First-principles data

AlB3N4 (space group P-43m, #215) by AM05+SOC -> conduction-band effective mass 0.40 m_e